Calculated properties

At the r²SCAN+rVV10 level, the (103) surface of Sc3InS in Pnma shows a surface energy of 1.39 J/m2.